ordered Ga$_{0.25}$Al$_{1.75}$NP in Cm, neutral Ga-on-Al antisite (GaAl) (site 1 of 7), pure-element reservoirs, 48-atom supercell | DFT (r2SCAN) | formation enthalpy 1.58 eV
Y$_2$PdAu$_3$Ga$_4$ in P$\bar{4}$m2, neutral Au vacancy (VAu) (5-fold site), pure-element reservoirs, 30-atom supercell | SevenNet-0 (machine-learned potential) (remark: doubtful: it relaxed to a cell whose proportions differ from the given one's by over 8%) | formation enthalpy 1.04 eV
Ga$_7$AsSb$_6$ in Imm2, neutral As-on-Sb antisite (AsSb) (site 2 of 3), pure-element reservoirs, 28-atom supercell | SCAN+rVV10 (remark: doubtful: it includes the strain energy of another functional's geometry) | formation enthalpy -0.24 eV
NbRuPt2 in P4/mmm, neutral H interstitial, 32-atom cell, from the pure elements | r2SCAN+SOC | formation enthalpy 0.65 eV
ordered In$_{0.875}$Ga$_{0.125}$P$_{0.125}$As$_{0.875}$ in P1, neutral As vacancy (VAs) (site 3 of 7), pure-element reservoirs, 32-atom supercell | DFT (LDA) (remark: doubtful: it includes the strain energy of another functional's geometry) | formation enthalpy 2.50 eV
SiS, neutral S vacancy in a sheet, 48-atom cell, Si-rich | DFT-PBEsol | formation enthalpy 1.16 eV
NbCo$_3$Ni$_3$Al in Amm2, neutral Ni-on-Al antisite (NiAl), pure-element reservoirs, 32-atom supercell | hybrid DFT (HSE06) (remark: doubtful: it includes the strain energy of another functional's geometry) | formation enthalpy 1.21 eV
Hf5ZrRu6 in Cmmm, neutral Ru-on-Hf antisite (site 2 of 3), 36-atom cell, from the pure elements | BEEF-vdW (remark: doubtful: it includes the strain energy of another functional's geometry) | formation enthalpy 2.84 eV
BeCdZn$_2$S$_4$ in Cm, neutral Be vacancy (VBe) (site 2 of 2), pure-element reservoirs, 32-atom supercell | hybrid DFT (HSE06) (remark: doubtful: it includes the strain energy of another functional's geometry) | formation enthalpy 4.44 eV
TiPd$_3$ in I4/mmm, neutral Pd vacancy (VPd) (site 2 of 2), 32-site supercell, μ_Pd at the Pd-rich limit | r2SCAN+SOC (remark: doubtful: it includes the strain energy of another functional's geometry) | formation enthalpy 2.08 eV
AgSnBi in F$\bar{4}$3m, neutral native Sn interstitial (Sn$_{\mathrm{i}}$), pure-element reservoirs, 24-atom supercell | PET-MAD-S 1.6 (machine-learned potential) | formation enthalpy 1.15 eV
gersdorffite (NiAsS) in P2$_1$3, neutral S-on-Ni antisite (SNi), pure-element reservoirs, 24-atom supercell | hybrid DFT (HSE06) (remark: doubtful: it includes the strain energy of another functional's geometry) | formation enthalpy 2.43 eV
ordered Ge$_{0.5}$Si$_{5.5}$C in Cm, neutral Si vacancy (VSi) (site 11 of 11), pure-element reservoirs, 28-atom supercell | r2SCAN+SOC | formation enthalpy 2.44 eV
Al3PAsSb in P3m1, neutral As vacancy (site 1 of 2), 48-atom cell, from the pure elements | BEEF-vdW (remark: doubtful) | formation enthalpy 3.86 eV
Ti$_5$TaIr$_2$ in P$\bar{4}$m2, neutral Ir-on-Ti antisite (IrTi) (site 1 of 2), pure-element reservoirs, 32-atom supercell | r2SCAN+rVV10 (remark: doubtful: it includes the strain energy of another functional's geometry) | formation enthalpy -1.18 eV
Sc$_4$Pd$_2$AuAg in R$\bar{3}$m, neutral Pd-on-Au antisite (PdAu), pure-element reservoirs, 32-atom supercell | DFT (r2SCAN) | formation enthalpy -0.13 eV
ScTiSnN in P6$_3$mc, neutral Ti-on-Sn antisite (TiSn), pure-element reservoirs, 32-atom supercell | OFR2 (remark: doubtful: it includes the strain energy of another functional's geometry) | formation enthalpy 1.18 eV
Mg$_3$Cd$_3$S$_4$Te$_2$ in Cm, neutral Te vacancy (VTe) (next to 3 Cd and 1 Mg), pure-element reservoirs, 36-atom supercell | DFT (r2SCAN) | formation enthalpy 1.91 eV
LiCrP2O7 in P21, neutral O vacancy (site 1 of 7), 44-atom cell, from the pure elements | DFT (r2SCAN) | formation enthalpy 4.62 eV
YPt$_6$Ga in P4/mmm, neutral Ga-on-Y antisite (GaY), pure-element reservoirs, 32-atom supercell | MACE-MPA-0 (machine-learned potential) | formation enthalpy 2.47 eV
In3Ga4Sb7 in P1, neutral In vacancy (site 2 of 3), 28-atom cell, from the pure elements | rev-vdW-DF2 (remark: doubtful: it includes the strain energy of another functional's geometry) | formation enthalpy 1.60 eV
VPt$_4$SSe$_9$ in P3m1, neutral Pt vacancy (Vac$_{\mathrm{Pt}}$) (site 2 of 4), pure-element reservoirs, 45-atom supercell | r2SCAN+D3(BJ)-ATM (remark: doubtful: it includes the strain energy of another functional's geometry) | formation enthalpy 3.59 eV
SrAgCuGe2 in I-4m2, neutral Ag interstitial, 25-atom cell, from the pure elements | DFT-PBEsol | formation enthalpy 1.74 eV
Y$_2$RuIn$_3$ in P6$_3$/mmc, neutral In-on-Ru antisite (InRu), pure-element reservoirs, 36-atom supercell | WC (remark: doubtful: it includes the strain energy of another functional's geometry) | formation enthalpy -0.01 eV